First-principles data

[ωB97M-V/C-PCM//B3LYP-D4] cleavage of the Si–N bond in the silicon nitride model cluster Si(NHSiH3)2(NH2)-NHSiH3 by aqueous HF2⁻ in the presence of NH4⁺, 3 further explicit waters, etchant at 1 mol/L, its parts already together, associative path (remark: this method missed its lab check): ΔG(separated reactants → reactant complex) at 25 °C = 15.4 kJ/mol, Gibbs free energy of the first transition state (Si-F bond formation) relative to the separated reactants at 25 °C = 45.3 kJ/mol, G(first intermediate, adduct) − G(separated reactants) at 25 °C = -28.0 kJ/mol, relative Gibbs energy of TS2 (hydrogen transfer, 25 °C, separated reactants as zero) = 12.1 kJ/mol, ΔG(separated reactants → adduct Int2) at 25 °C = 10.3 kJ/mol, ΔG(TS3, H transfer) vs. separated reactants at 25 °C = 17.4 kJ/mol
[LAK on r²SCAN geometries] In-Ga-Zn oxide (amorphous, 2:1:1 metal atomic ratio), O atom (bonded to 3 In and 1 Zn; 3.78 Å from the defect) at an O vacancy holding one H (charge -1; as H on metal; the missing O was bonded to 2 In and 1 Ga; nearest metals In at 2.0 Å, In at 2.1 Å, Ga at 2.1 Å, Zn at 2.7 Å and Zn at 3.2 Å) (remark: such values missed their lab check; a learned potential made the glass; it may ionize in a larger cell; metals trap two of the electrons, and in HSE06 such forms are almost never as stable as charge +1): ¹⁷O quadrupolar coupling constant C_Q = -1.90 MHz
[ωB97M-V//r²SCAN+rVV10] fivefold site of FeF3(01-12), reaction Fe* + 3 F* + Hacac(g) → Fe vacancy + FeF2(acac)(g) + HF(g) at a top Fe atom (originally bonded to 5 F), 1.33 nm² cell (remark: r2SCAN+rVV10 missed its lab check on which materials etch): ΔE_overall per atom removed = 3.84 eV
[PBEsol ΔSCF on r²SCAN+rVV10 geometries] clean GaAs(110) slab, C atom (bonded to 3 H and Pt; C-Pt 2.03 Å) of intact adsorbed Pt(MeCp)Me3, coverage 0.74 per nm² (remark: its lab check passed, but had no case like this; partly dissociated, with a bond stretched by over 18%; less sure, as electrons probably drifted into a level that the hole pulls down): C 1s core-level binding energy (CLBE, from the surface's pre-adsorption vacuum level, aligned to one measured peak) = 289.54 eV
[r²SCAN+rVV10//rev-vdW-DF2] Ir(CH2CHCHCH2)Cp adsorbed on Ir(211) precovered with 1.6 (Cp) per nm², 1.82 nm² cell (remark: the same calculation in rev-vdW-DF2 missed its lab check on clean surfaces): formation energy (against Ir(CH2CHCHCH2)Cp(g)) = -4.30 eV, ΔE_ads relative to the clean surface (positive = weaker adsorption) = 0.80 eV
[transition-state theory on HSE06-D3(BJ)//r²SCAN+rVV10 with a CCSD(T) cluster correction] amorphous SiO2 with 4.1 OH per nm², reaction O-H* + O-SiMe(OMe)2* → (O)2SiMe(OMe)* + MeOH (later ligand exchange; following O-H* + SiMe(OMe)3 → O-SiMe(OMe)2* + MeOH; the grafted Si is bonded to one O of the surface), 1.45 nm² cell (remark: r2SCAN+rVV10 missed its lab check on barriers; one patch of a glass that a learned potential made): decadic logarithm of the unimolecular rate constant in s⁻¹ for barrier crossing at 100 °C = -5.7, decadic logarithm of the unimolecular rate constant in s⁻¹ for barrier crossing at 200 °C = -2.1, decadic logarithm of the unimolecular rate constant in s⁻¹ for barrier crossing at 300 °C = 0.3, decadic logarithm of the unimolecular rate constant in s⁻¹ for barrier crossing at 400 °C = 1.9
[DFT (r2SCAN)] Hf diffusion along the coincidence interface of Rh(111) with Al-terminated α-Al2O3(0001), matched at 3:1 surface cells, rotated by 30°, Al2O3 strained by -2.2% and -2.2% (remark: this method missed its lab check; an idealized interface; the cell's two interfaces act on each other across the thin layer): sum of migration energy along [-101] and any defect formation energy = 2.56 eV, sum of migration energy along [1-21] and any defect formation energy = 2.56 eV, activation energy difference relative to bulk diffusion, along the easiest direction = -0.99 eV, lowest grain-boundary diffusion activation energy relative to bulk, including the segregation energy = -2.14 eV
[LAK on r²SCAN geometries] In-Ga-Zn oxide (amorphous, 2:1:2 metal atomic ratio), Zn atom (bonded to 4 O at 1.92 to 2.04 Å), defect-free, quenched sample 7 (remark: such values missed their lab check; a learned potential made the glass): C_Q (e²qQ/h) of ⁶⁷Zn = -7.1 MHz
[optB88-vdW//rev-vdW-DF2] the reaction MoCp(CO)2(NO)* → Mo(cyclo[CCHCHCHCH])(CO)2(NO)* + H* on Mo(321) precovered with 6.6 CO per nm², 1.67 nm² cell (remark: the same calculation in rev-vdW-DF2 missed its lab check on clean surfaces' barriers): activation energy from the adsorbed reactant = 1.77 eV, transition-state energy relative to the gas-phase reactant = -2.96 eV, transition-state energy relative to that on the clean surface, both referenced to the gas phase = 1.78 eV
[r²SCAN ΔSCF on r²SCAN+rVV10 geometries] GaN (10-10) face with all top gallium sites singly occupied by NH2 and all top nitrogen sites singly occupied by hydrogen, surface N atom (bonded to 3 Ga, and to Ga of the adsorbate; 1.7 Å below the adsorbate-free surface's top heavy atom) beside the adsorbed product of the step N-GaMe2* + NH3 → N-GaMe(NH2)* + CH4 (earlier: GaMe3 binds at N-H and loses Me as CH4), coverage 1.01 per nm² (remark: its lab check passed, but had no case like this; the product may have lower forms): N 1s core-level binding energy (CLBE, from the surface's pre-adsorption vacuum level, aligned to one measured peak) = 401.12 eV, nitrogen 1s core-electron binding energy shift (ΔCEBE) from the same level in the substrate = 0.05 eV, N 1s initial-state shift vs. the substrate line = -0.05 eV, ΔBE_final(N 1s) vs. substrate peak = 0.10 eV
[PBE0-D3(BJ)//ωB97X-D3(BJ)] reactant complex of the gas-phase abstraction Pt(CH3)3Cp + CH3 → Pt(CH2)(CH3)2Cp + CH4, doublet (remark: not checked against measurements): H(298 K) − ΣH(free reactants, 298 K) = -3.4 kJ/mol
[DFT (r2SCAN)] amorphous In-Zn oxide (In:Zn = 2:1), Zn atom (with a share of the trapped electrons; neighbours O at 1.95, 1.99 and 2.13 Å; nearest metal In at 2.60 Å; 3.48 Å from the defect) at interstitial H (charge -1; as a hydroxyl; nearest metals Zn at 2.4 Å, In at 2.8 Å, In at 2.9 Å, In at 3.0 Å and In at 3.1 Å) (remark: not checked against measurements; a learned potential made the glass; metals trap two of the electrons, and in HSE06 such forms are almost never as stable as charge +1; without the cell's charged background, about 0.2 eV higher per unit of positive charge; with the core hole its sign may differ): initial-state chemical shift of the Zn 1s binding energy from its mean in the defect-free film = 0.78 eV, defect-induced initial-state shift in the Zn 1s binding energy of the same atom = 0.26 eV
[r²SCAN ΔSCF] ordered Hf0.5Zr0.5O2 (Pc), vacancy–gallium complex (V_O–Ga_Hf), polar orthorhombic phase, Hf and Zr in alternate (001) planes, charge -3, on the O site with 2 Hf at 2.04 to 2.14 Å and 1 Zr at 2.17 Å, atom: O with 1 Ga at 2.05 Å and 2 Zr at 2.05 to 2.06 Å, 2.1 Å from the defect (remark: such values missed their lab check): O 1s BE shift referenced to the same crystallographic site in the pristine host = -0.75 eV, O 1s core-level shift with respect to the site-averaged pristine bulk value = -0.97 eV, initial-state O 1s binding-energy shift with respect to the corresponding site in the pristine crystal = -0.47 eV, final-state relaxation contribution to the O 1s BE shift from the perfect-lattice value at the same site = -0.28 eV
[BEEF-vdW on rev-vdW-DF2 geometries] unmodified NiAl (110) surface, ordered monolayer of the phosphonic acid C12H24F3O3P (R-PO(OH)2 → RPO3H* + ½ H2, R = 12,12,12-trifluorododecyl), 2.89 molecules per nm², 1 per cell (remark: this kind of calculation missed its lab check; such changes were mostly too negative): work function change upon coating = -1.09 eV
[r²SCAN ΔSCF on r²SCAN+rVV10 geometries] pristine monoclinic ZrO2(-111), C atom (bonded to 3 H and N; C-N 1.46 Å; one of 7 alike) of intact adsorbed Ti(NMe2)4, coverage 0.75 per nm² (remark: not checked against measurements): C 1s core-level shift vs. C bonded to 3 H and N in gas-phase Ti(NMe2)4, averaged over 8 such atoms = -0.52 eV, initial-state part of the C 1s shift (relative to C bonded to 3 H and N in gaseous Ti(NMe2)4, a mean over 8 such atoms) = 0.59 eV, final-state (screening) part of the C 1s shift (relative to C bonded to 3 H and N in gaseous Ti(NMe2)4, a mean over 8 such atoms) = -1.11 eV
[binary-encounter-Bethe (BEB) theory on G0W0 levels//ωB97X-D3(BJ)] gaseous C4H2, name: butadiyne (remark: not checked against measurements): k_ion (Maxwellian electrons, kBT = 2 eV) = 2.3e-16 m³/s, k_ion (Maxwellian electrons, kBT = 3 eV) = 1.8e-15 m³/s, k_ion (Maxwellian electrons, kBT = 5 eV) = 1.2e-14 m³/s, k_ion (Maxwellian electrons, kBT = 10 eV) = 5.9e-14 m³/s
[ωB97M-V/C-PCM//B3LYP-D4] the aqueous cleavage of the Ga-O bond of Ga(OH)2(H2O)-OZn(OH)(H2O)2 (a cluster model of an oxide of In, Ga, Zn or Sn, such as IGZO or ITO) by HCl, 3 further explicit waters, etchant at 1 mol/L, its parts already together, a path on which the metal first binds the new group (remark: this method missed its lab check; the change with temperature is unreliable; the metal has fewer neighbors than in many solids, so may react far more easily than its film; the metal may hold too few waters; ωB97M-V's barriers on metals are below measured ones; forms with a further bridge, which can be much lower, were left out): log10 of the Eyring rate constant per bond (s⁻¹) at 80 °C and 1 M preassociated etchant = 4.5
[r²SCAN on HSE06 geometries] cubic Y2O3 (Ia-3), Ni on Y's site, charge 0, spin 1/2, on the Y site with 6 O at a mean 2.28 Å, about Ci symmetry, nucleus: Y with 6 O at 2.24 to 2.34 Å, 3.4 Å from the atom with the most spin, mean of 2 alike: N↑ − N↓ in the atom's Voronoi cell = 0.002 electrons
[DFT (r2SCAN)] ZrC (zirconium carbide) (Fm-3m), antimony incorporated on the carbon sublattice, rich limits set by the pure elements or spontaneous vacancies, ignoring other compounds (remark: not checked against measurements): heat of solution of bulk antimony at the Zr-rich limit = 4.03 eV, heat of solution of bulk antimony at the C-rich limit = 5.17 eV
[PBEsol on HSE06 geometries] B4 zinc oxide, lithium–copper complex (Li_Zn–Cu_Zn), charge -1, spin 1/2, about Cs symmetry, nucleus: Cu with 4 O at 1.86 to 2.02 Å, part of the defect and with the most spin: N↑ − N↓ in the atom's Voronoi cell = 0.590 electrons
[DFT (r2SCAN)] Al on the Ru site at the metastable RuAl(110)‖O-terminated α-quartz SiO2(0001) coincidence interface, substituting on the most compressed Ru site, one antisite atom per 1.26 nm², matched at 10:6 surface cells, rotated by 0°, SiO2 strained by 1.1% and -1% (remark: not checked against measurements; an idealized interface, with no sites tried inside the SiO2; the partner has distorted; the clean interface may be only metastable; may not be fully relaxed; the host has moments that may be an artifact; the interface was relaxed in a higher electronic state): impurity segregation energy with respect to a substitutional lattice site in bulk RuAl (negative if bound) = 0.29 eV
[ωB97M-V without VV10//ωB97X-D3(BJ)] gaseous Co(CO)2(NO)(SMe2), name: dicarbonyl(dimethyl sulfide)(nitrosyl)cobalt (remark: spin-contaminated): dipole moment μ = 4.01 D
[PBEsol ΔSCF on HSE06 geometries] orthorhombic Hf0.5Zr0.5O2(100) on amorphous SiO2, O atom (bonded to 1 Si at 1.62 Å, 1 Zr at 2.17 Å and 1 Hf at 2.45 Å; 2.9 Å from the defect's centre; 0.2 Å into the amorphous SiO2 from the interface) at an O vacancy with added Cl (charge +1; 0.6 Å into the orthorhombic Hf0.5Zr0.5O2 from the interface) in a stack (remark: atoms' shifts narrowly missed their lab check; one small model of the interface; the alloy is an ordered stand-in): O 1s CLS vs. the same atom with the defect absent = 0.07 eV, ΔEB^initial(O 1s) vs. the same atom without the defect = 0.13 eV, final-state (screening) contribution to the O 1s binding energy shift relative to the same atom in the defect-free structure = -0.06 eV
[DFT-PBEsol] Mn diffusion along the Σ7 (21-30)[0001] symmetric tilt grain boundary in hcp Ru (remark: the same calculation in r2SCAN missed its lab check; may depend on the cell's width): Mn interstitial(cy) migration barrier along [4-510] = 3.69 eV
[r²SCAN on r²SCAN+rVV10 geometries] fluorinated monoclinic HfO2(-111) surface (18.3 F/nm²), C atom (bonded to 2 F and C; one of 2 alike) of intact adsorbed hexafluorobutadiene, coverage 0.76 per nm² (remark: the surface is metastable, as it has a lower form): Bader charge on C in the ground state = 1.09 e, Bader charge on core-ionised C, counting the hole's positive charge = 0.30 e, Bader electrons gained by the adsorbate upon core-hole creation (overestimates the charge transfer) = 0.05, CLS_max − CLS_min for C 1s over like atoms (initial state) = 0.32 eV
[r²SCAN+rVV10] isolated Mn adatom on clean β-Si3N4(0001), unreacted with the surface (remark: this method missed its lab check; the surface is metastable, as it has a lower form): energy required to remove the adatom from the surface to vacuum as a free atom = 4.49 eV
[r²SCAN+rVV10 on rescaled r²SCAN geometries] TiAlN2 (I41/amd), I at a vacancy trap on the Ti sublattice, I next to 6 N and 3 Ti, one Al atom moved from its own site to a site of Ti (remark: not checked against measurements; the small cell strains the interstitial, raising its energy; the lone vacancy reconstructs, with one Al atom moved from its own site to a site of Ti): vacancy trapping energy of interstitial iodine neglecting zero-point energy (positive when trapping is favorable) = 4.32 eV, zero-point-corrected vacancy binding energy E_bind of interstitial I (ZPE from r2SCAN, positive when binding is favorable) = 4.33 eV
[r²SCAN+rVV10] free-standing α-Al2O3(0001) slab (corundum, R-3c) with 7 cation layers, indexed on a 4.8 × 4.8 × 13.0 Å cell, 2×2 cell, bare, doped with 1 In for Al per 78 Å² cell, dopants in the middle layers (remark: not checked against measurements): mean doping-induced bond-vector change in cation layer 1 from the surface, averaged over both faces = 0.01 Å, mean doping-induced bond-vector change in cation layer 2 from the surface, averaged over both faces = 0.01 Å, mean doping-induced bond-vector change in cation layer 3 from the surface, averaged over both faces = 0.04 Å, mean doping-induced bond-vector change in cation layer 4 from the surface, averaged over both faces = 0.07 Å
[ωB97M-V/SMD//B3LYP-D4 with 12 explicit outer waters] aqueous-phase [Co(C2H8N2)2(H2O)2]3+, octahedral, singlet, ligand bound by 4 amine N; ligand, in any protonation state: ethylenediamine: net IAO charge on the outer-sphere waters = 0.49 e
[PBEsol on rescaled r²SCAN geometries] NbAs (I41md), free-standing 4.12 nm thick (001) film, 28 atomic layers, unlike faces with the top one Nb-terminated, 300 K, current along the less conductive in-plane <100> axis (remark: not checked against measurements): ballistic conductance per unit width G/W = 9.99 G₀/nm, conductance per unit cross-section in the ballistic limit = 0.189 ×10¹⁵ S/m², Sharvin conductance per unit area relative to the bulk value = 3.48, conductivity normalised by its bulk value at the same constant τ = 2.71, majority-spin fraction of the ballistic conductance = 50 %
[DFT (LDA)] (La, P) co-doped monoclinic Hf0.5Zr0.5O2 (P21/c) with 3.12% La and 3.12% P on the cation sites, stress-free, one quasi-random Hf15Zr15LaPO64 cell: mean static relative permittivity at constant strain = 19.0, lowest eigenvalue of the clamped static dielectric tensor = 15.9, ε2^S (static, ε1^S ≤ ε2^S ≤ ε3^S, principal values) = 19.8, largest principal static dielectric constant at fixed strain = 21.2
[RPBE at r²SCAN's lattice] 3C-silicon carbide (F-43m), boron–boron complex (B_Si–B_Si), 3C polytype, charge 0, Cs symmetry, local vibrational mode: the 2nd highest of 4, mostly of atoms other than the defect's B and B, in a phonon gap (remark: its lab check passed, but had no case like this): harmonic vibrational frequency = 716 cm⁻¹